crystal & space group & lab value & theory & result \\
\hline
rhombohedral Sr$_2$Tl$_2$O$_3$ & R$\bar{3}$m, #166 & - & r²SCAN & density 7.44 g cm⁻³; decomposition energy (negative if stable) 0 meV per atom; cohesive energy per atom 4.33 eV per atom \\
tetragonal GaCdBa$_4$ & P4/mmm, #123 & - & r²SCAN & density 4.43 g cm⁻³; cohesive energy per atom 2.30 eV per atom \\
HgZn(CN)2I & Cm & - & r²SCAN+rVV10 & density 3.74 g cm⁻³; cohesive energy per atom 4.01 eV per atom \\
BiSeBr & Pnma & density 6.94 g/cm³ (298 K, X-ray) & r²SCAN+rVV10 & density 6.22 g cm⁻³; decomposition energy (negative if stable) 19 meV per atom; cohesive energy per atom 2.86 eV per atom \\
LiBaIrH6 & F-43m & - & r²SCAN & density 4.98 g cm⁻³; decomposition energy (negative if stable) 132 meV per atom; cohesive energy per atom 3.24 eV per atom \\
SrCeV2O8 & I-4m2 & - & r²SCAN & density 4.39 g cm⁻³; decomposition energy (negative if stable) -24 meV per atom; cohesive energy per atom 6.23 eV per atom \\
cubic Pt$_2$YCa & Fm$\bar{3}$m, #225 & - & r²SCAN & density 10.36 g cm⁻³; decomposition energy (negative if stable) 43 meV per atom; cohesive energy per atom 5.52 eV per atom; density of states at the Fermi level 0.42 per eV per atom \\
orthorhombic GaInN$_2$ & Pna2$_1$, #33 & - & LDA & density 6.85 g cm⁻³ \\
orthorhombic vanadium dioxide fluoride (VO$_2$F) & Pna2$_1$, #33 & - & r²SCAN & density 3.45 g cm⁻³; decomposition energy (negative if stable) -7 meV per atom; cohesive energy per atom 5.45 eV per atom \\
cubic RhAsS & P2$_1$3, #198 & RhAsS (pyrite type, Pa-3): density 7.22 g/cm³ (298 K, X-ray density) & r²SCAN & density 7.12 g cm⁻³; decomposition energy (negative if stable) 7 meV per atom; cohesive energy per atom 4.49 eV per atom \\
trigonal W$_2$LuTlO$_8$ & P$\bar{3}$m1, #164 & - & r²SCAN+rVV10 & density 6.50 g cm⁻³; decomposition energy (negative if stable) 100 meV per atom; cohesive energy per atom 6.39 eV per atom \\
tetragonal EuBaS$_6$ & P$\bar{4}$, #81 & - & r²SCAN & density 4.28 g cm⁻³; decomposition energy (negative if stable) 62 meV per atom; cohesive energy per atom 3.96 eV per atom \\
K2CdSiS4 & I-4 & - & r²SCAN & density 2.73 g cm⁻³; decomposition energy (negative if stable) 31 meV per atom \\
Ta2NiH2 & I-4 & - & r²SCAN & density 13.65 g cm⁻³; cohesive energy per atom 5.21 eV per atom; density of states at the Fermi level 0.43 per eV per atom \\
ScZrN2 & P4/mmm & - & r²SCAN & density 5.83 g cm⁻³; decomposition energy (negative if stable) -7 meV per atom; cohesive energy per atom 6.93 eV per atom; density of states at the Fermi level 0.21 per eV per atom \\
tetragonal CdTl$_2$GeTe$_4$ & I$\bar{4}$2m, #121 & - & r²SCAN+rVV10 & density 7.24 g cm⁻³; decomposition energy (negative if stable) -14 meV per atom; cohesive energy per atom 2.84 eV per atom \\